| crystal | symmetry | case | functional | remark | result | measured |
|---|---|---|---|---|---|---|
| cubic VC(001) | - | t_film = 14.4 Å | LDA | - | E_vac − EF 4.78 eV | VC (Fm-3m): work function = 3.8 eV |
| rhombohedral MgGaInO4(11-20) | #160 | t_film = 8.4 Å | HSE06 | - | valence band maximum below the vacuum level 6.94 eV | - |
| monoclinic SnHfS3Se | #8 | - | LDA | doubtful | mean density of states in a window of roughly ±0.2 eV centred on EF 0.150 states/eV per atom | - |
| trigonal In2AlSc3N6 | #157 | neutral vacancy on the Sc sublattice, 36-site supercell, all Δμ = 0 relative to the elemental phases | r²SCAN+D3(BJ) | doubtful: it includes the strain energy of another functional's geometry | E_form 10.61 eV | - |
| orthorhombic LiNa2N3O6 | #44 | - | PBEsol | - | Voigt–Reuss–Hill shear modulus 8.17 GPa; Hill-averaged Young's modulus 22.47 GPa; maximum phonon frequency at Γ (simulation cell) 1346 cm-1; mixing energy relative to NaNO2 and LiNO2 in the Imm2 structure 11.37 meV/atom; Poisson's ratio νH in the Hill approximation 0.375; longitudinal wave velocity of the polycrystalline aggregate 4.347 km s⁻¹ | - |
| face-centered cubic Co | - | substitutional Ni, 12.5% Ni doping | r2SCAN | - | mean density of states in a window of roughly ±0.4 eV centred on EF 0.863 states/eV per atom; spin polarization near EF -70.36 %; total magnetic moment per cell 13.63 μ_B; largest local spin magnetic moment μ_spin 1.974 μ_B | - |
| tetragonal Cu2TiMg(110) | #123 | t_film = 6.6 Å | PBE | - | surface energy γ 1.37 J/m2 | - |
| rock-salt LiH(110) | - | t_film = 5.6 Å | PBEsol | - | computed bandgap energy 3.14 eV | - |
| α-MoB2 | #191 | S dopant on a B site, substituted fraction x = 1/16 | optB88-vdW | doubtful: it includes the strain energy of another functional's geometry | substitutional energy 2.76 eV | - |
| rhombohedral Ga4C | #166 | - | r2SCAN | - | mean density of states in a window of roughly ±0.4 eV centred on EF 0.260 states/eV per atom | - |
| B1 InN | - | - | PBE+D3 | doubtful: it includes the strain energy of another functional's geometry | formation enthalpy 0.07 eV atom⁻¹ | InN (wurtzite, P63mc): formation enthalpy = -4.6 kcal/mol (298 K) |
| trigonal TiO2 | #154 | - | HSE06 | - | computed bandgap energy 5.06 eV | TiO2 (phase not stated): band gap = 3.2 eV (bulk) |